Simulation summary

Formula	Space group	System	Method	Remark	Result
Hf$_5$Sb$_4$	P6$_3$/mcm, no. 193	(10-11)-oriented surface	r²SCAN	-	work function 3.93 eV
Hf$_3$N$_5$Sr$_2$	R-3m, no. 166	-	r²SCAN	-	shear modulus 133 GPa; Young's modulus 321 GPa
Ni$_{16}$Si$_7$Ta$_3$V$_3$	Fmm2, no. 42	-	r²SCAN	-	formation energy -0.57 eV/atom
Ge$_3$O$_{12}$Te$_2$	P-6, no. 174	(21-31)-oriented surface	r²SCAN	may be polar	surface energy 0.79 J/m2
Ag$_3$GdIr$_3$LiO$_{32}$S$_8$	C2, no. 5	-	r²SCAN	-	density 5.14 g/cm³; energy above competing phases 14 meV/atom; cohesive energy 4.48 eV/atom
SrCaOBrCl	C2/m	-	r²SCAN	-	net magnetic moment 0.00 μB/atom
Co5Ga2C	Cmmm	-	r²SCAN	-	shear modulus 65 GPa; Young's modulus 175 GPa
As$_{12}$BeCd$_7$P$_4$Si$_7$Sn	P1, no. 1	-	B3LYP	-	formation energy -0.20 eV/atom
rubidium hexafluorotungstate(V) (RbWF$_6$)	R-3, no. 148	-	r²SCAN	-	volume 16.1 Å³/atom
AgAl$_2$LiO$_8$Zn$_4$	P2$_1$/c, no. 14	(101)-oriented surface	r²SCAN	-	surface energy 0.94 J/m2
Al$_{10}$Gd$_{12}$Mg$_3$O$_{48}$Si$_6$	P1, no. 1	-	r²SCAN	-	volume 11.5 Å³/atom
Co3Al4	Ia-3d	-	r²SCAN	-	bulk modulus 165 GPa
Nb$_5$Sb$_4$	I4/m, no. 87	-	r²SCAN	-	shear modulus 51 GPa; Young's modulus 131 GPa
Sc$_5$Se$_4$Te$_4$	P-1, no. 2	(001)-oriented surface	r²SCAN	-	surface energy 0.18 J/m2
scandium chromite (ScCrO$_3$)	R3c, no. 161	(01-12)-oriented surface	r²SCAN	-	surface energy 1.54 J/m2
Y2CoGe4	Amm2	-	r²SCAN	-	shear modulus 55 GPa; Young's modulus 139 GPa
GeMnO$_7$S	P-3, no. 147	-	r²SCAN+rVV10	-	shear modulus 61 GPa; Young's modulus 142 GPa
O$_{15}$Sn$_3$Ta$_5$	P4bm, no. 100	-	r²SCAN	-	volume 13.8 Å³/atom
Ba$_4$Sb$_3$	I-43d, no. 220	-	r²SCAN+rVV10	-	formation energy -1.28 eV/atom
O$_8$RbTi$_5$	Pm, no. 6	-	r²SCAN	-	volume 12.6 Å³/atom
Ba$_2$BrO$_4$P	Pbcm, no. 57	(010)-oriented surface	band alignment in G0W0 (on r²SCAN's bands)	-	ionisation energy by G0W0 at the most stable face 8.07 eV; electron affinity by G0W0 at the most stable face 0.94 eV
Pa2GeO6	P-1	-	r²SCAN+rVV10	-	bulk modulus 126 GPa
nitrogen(III) oxide (N$_2$O$_3$)	P-42$_1$m, no. 113	-	evGW0	-	calculated band gap 7.64 eV
calcium manganese oxide (CaMnO$_3$)	R-3c, no. 167	-	r²SCAN+U	-	volume 10.3 Å³/atom